## B2 AlCo (Pm-3m, No. 221)
vdW-DF-cx results
computed VBM–CBM gap: 0.00 eV
expt.: band gap 0 eV (metallic, no gap)

## Al2 As1 P1 (R3m, No. 160), at 2 GPa
GGA-PBE results
computed VBM–CBM gap: 1.37 eV